Computed values

1. orthorhombic WTi2Si6 [C222]: LAK DOS within ~0.4 eV of EF 0.270 states/eV per atom
2. α-Sn [Fd-3m], neutral O_i defect, supercell of 32 atoms: DFT-LDA DOS within ~0.4 eV of EF 0.081 states/eV per atom
3. trigonal Nb2HfCN2 [P-3m1], Na_Hf defect, 1 of 4 replaced: optB86b-vdW DOS within ~0.4 eV of EF 0.283 states/eV per atom
4. IrCuAl4 [I422], Ni substituting for Ir, 1 in 4: DFT (PBE) DOS within ~0.4 eV of EF 0.404 states/eV per atom